DFT (PBEsol) run on Rb₂Na₂SeTe (space group P4mm) finished: compression modulus = 19 GPa